Computed values

An Al$_{\mathrm{Ni}}$ center in NiSbS [P2$_1$3] (site fraction 1/8) was studied in PBE, where its substitutional energy equals 0.12 eV. GaAlN$_2$ [P3m1] was studied in HSE06@PBE, where its computed energy band gap equals 4.20 eV. In the lab, WS2 (R3m) shows an optical gap of 2.07 eV (3R). 3R-WS$_2$ was studied in HSE06@PBE, where its computed energy band gap equals 1.37 eV. A Re$_{\mathrm{Mo}}$ center (site 3 of 4) in Mo$_4$S$_7$Te [Pm] (dopant: Re, 12.5%) was studied in PBE+D3(BJ), where its cell parameter a equals 5.490 Å, its length of lattice vector b equals 3.171 Å, its cell parameter along the c axis equals 12.40 Å, its average distance from the dopant site to its 6 nearest neighbors equals 2.497 Å and its atomic volume change ΔΩ/Ω$_0$ equals -0.957 %. A sheet of MnCo2O6 [C2/m] (1 layer) was studied in PBE+D3(BJ), where its magnetic moment per atom equals 0.53 μ_B/atom. Within EAM (force field), CuAg$_3$ [Pm$\bar{3}$m] is found to have a θ$_D$^el of 252.4 K. Within LDA, a (110) thin film of SrMgScCd (roughly 8 Å in thickness, outermost Sr sites occupied by La) is found to have an average nearest-neighbor distance of 3.032 Å, a thickness excluding van der Waals radii of 5.317 Å and a substituent–host NN distance in the slab of 3.290 Å. Within PBE, Ga substituting for Ti (site 1 of 3) in ZrTi3O8 [Pm] (1 in 6) is found to have a total magnetization of the cell of 1 μ_B and a largest on-site spin moment of 0.212 μ_B. An As$_{\mathrm{Se}}$ center (next to 3 Ta) in TaWS$_2$Se$_2$ [P3m1] (dopant: As, 25%) was studied in PBE+D3(BJ), where its electronic DOS in a window of about ±0.4 eV centered on the Fermi energy equals 0.393 states/eV per atom. A Si$_{\mathrm{Ge}}^{0}$ center in GeSi$_3$C$_3$Sn [Cm] (32-atom simulation cell) was studied in LDA, where its electronic DOS in a window of about ±0.4 eV centered on the Fermi energy equals 0.085 states/eV per atom. When SiO2 (amorphous) is measured, the mean surface energy is 0.26 J/m² (296 K, total surface energy, anhydrous, heat of solution). Within non-SCC DFTB (tight binding), the (100) α-cristobalite SiO$_2$ surface [P4$_3$2$_1$2] (5.1 Å slab) is found to have a surface energy per unit area of 0.88 J/m^2. A S$_{\mathrm{Se}}$ center (next to 3 Ti) in HfTiSe$_4$ [P$\bar{3}$m1] (site fraction 1/16) was studied in LDA (remark: doubtful: it includes the strain energy of another functional's geometry), where its substitutional energy equals -0.51 eV. Within PBE+D3(BJ), Al substituting for Hg in HgZn2S3 [P63mc] (1 in 6) (remark: doubtful: it includes the strain energy of another functional's geometry) is found to have a substitutional energy of -1.44 eV. Within rev-vdW-DF2, TaNbW$_2$Se$_6$S$_2$ [Pm] (remark: doubtful: it includes the strain energy of another functional's geometry) is found to have a mixing enthalpy with respect to Pmm2 TaNbW$_2$Se$_8$ and Pmm2 TaNbW$_2$S$_8$ of 1.538 meV/atom. IrPdSi$_2$ [Pmn2$_1$] was studied in PBE, where its ΔE$_f$ equals -0.59 eV atom⁻¹. Within LDA, the (11$\bar{2}$0) AlBN$_2$ surface [P3m1] (7.1 Å slab) is found to have an E$_{vac}$ − E$_{CBM}$ of 2.74 eV. Within PBE, a v$_{\mathrm{As}}^{0}$ center (site 4 of 5) in Al$_6$PAs$_5$ [P3m1] (48-atom simulation cell) (remark: doubtful: the moment doesn't fit the electron count, so bands are partly filled on this k-mesh) is found to have a total magnetization of the cell of 0.769 μ_B and a largest on-site spin moment of 0.050 μ_B. A H$_{\mathrm{i}}^{0}$ center in SnGe$_5$ [P3m1] (supercell of 24 atoms, under germanium-rich conditions) was studied in PBEsol (remark: doubtful: it includes the strain energy of another functional's geometry), where its defect formation enthalpy ΔH$_f$ equals 1.03 eV. Within r2SCAN, HfZr$_3$NbC$_3$N$_2$ [Imm2] is found to have a mass density of 8.276 g/cc, an average nearest-neighbor distance of 2.265 Å, a cell parameter a of 3.272 Å, a length of lattice vector b of 4.581 Å, a cell parameter along the c axis of 16.31 Å and a mean Hf–neighbor distance (6 nearest neighbors) of 2.271 Å. the (010) InGaAlP$_3$ surface [Cm] (7.9 Å slab) was studied in r2SCAN, where its average nearest-neighbor distance equals 2.367 Å, its geometric slab thickness excluding atomic radii equals 6.462 Å and its minimum distance between any two atoms equals 2.314 Å. Experimentally, InP (F-43m) has a surface energy of 0.86 J/m² (single crystal, (110) face, indentation bend fracture). Within PBE, the (10$\bar{1}$0) wurtzite InP surface (14.6 Å slab) is found to have a surface energy per unit area of 0.51 J/m^2. Within r2SCAN, As substituting for Se in a sheet of In2SeS (1 in 8) is found to have a total magnetization of the cell of 1 μ_B and a largest on-site spin moment of 0.257 μ_B. Within r2SCAN, Hf4CN3 [I4/mmm] is found to have a ΔE$_f$ of -1.84 eV atom⁻¹. spinel CdIn$_2$O$_4$ was studied in PBE (remark: doubtful), where its hole conductivity effective mass (directional harmonic mean) equals 3.443 m_e. Within SevenNet-0 (machine-learned potential), a Cl$_{\mathrm{O}}$ center (next to 1 Sn and 1 Zr) in Ba$_2$ZrSnO$_6$ [P4/mmm] (site fraction 1/24) is found to have a substitutional energy of 2.59 eV. BiSbSTe$_2$ [Pm] was studied in PBEsol, where its min. optical phonon freq. at Γ (imag. as negative) equals 36.62 1/cm. Within PBEsol, NiCo$_2$Si$_6$ [P$\bar{3}$m1] is found to have a mean atomic volume of 12.7 Å³ per atom. Experimentally, BaSi2 (Pnma) has a band gap of 1.3 eV. Within HSE06, BaSi$_2$ [Pnma] is found to have a computed widest gap in the density of states around E$_F$ of 1.146 eV and a computed HOMO-LUMO gap of 1.146 eV. the (11$\bar{2}$0) SnGe$_4$Si surface [P3m1] (6.2 Å layer with hydrogen surface passivation) was studied in rev-vdW-DF2, where its ionisation energy equals 4.83 eV. Within EAM (force field), L12 FeCu$_3$ [Pm$\bar{3}$m] (remark: not the ground state) is found to have a mean atomic volume of 11.9 Å³ per atom. Within PBE+D3(BJ), a Ti$_{\mathrm{Sn}}$ center in SnPtS$_3$Se [Pm] (site fraction 1/4) is found to have a cell parameter a of 5.382 Å, a length of lattice vector b of 3.650 Å, a cell parameter along the c axis of 6.213 Å, an average distance from the dopant site to its 6 nearest neighbors of 2.489 Å and an atomic volume change ΔΩ/Ω$_0$ of -2.242 %. Within r2SCAN+rVV10, SnSe$_2$O$_6$ [P2$_1$/c] (remark: doubtful: it includes the strain energy of another functional's geometry) is found to have a ΔE$_f$ of -1.21 eV atom⁻¹.